## Si0.5Ge0.5(100)-(2×1), with one Cl on each dimer atom versus amorphous SiO2 with 4.1 OH per nm², initial uptake of SiH4 with no inhibitor, precursor partial pressure 10 Pa
transition-state theory on optB88-vdW//r²SCAN+rVV10 (no better than guessing on published processes) results
remark: r2SCAN+rVV10 missed its lab check on sticking probabilities; first steps on ideal surfaces, not a film's selectivity; one patch of a glass that a learned potential made; the limits are for a further step that takes 1 s or no time; the slab has a lower form; this approach missed its lab check on selectivity
lower bound on the uptake rate ratio of chlorine-terminated SiGe to SiO₂ at 400 °C (in orders of magnitude): -8.4
lower bound on the uptake rate ratio of chlorine-terminated SiGe to SiO₂ at 500 °C (in orders of magnitude): -9.0
lower bound on the uptake rate ratio of chlorine-terminated SiGe to SiO₂ at 600 °C (in orders of magnitude): -9.5
upper limit of log10 uptake-rate selectivity for Cl-terminated SiGe over SiO₂ at 400 °C: 0.4
upper limit of log10 uptake-rate selectivity for Cl-terminated SiGe over SiO₂ at 500 °C: 0.5
upper limit of log10 uptake-rate selectivity for Cl-terminated SiGe over SiO₂ at 600 °C: 0.5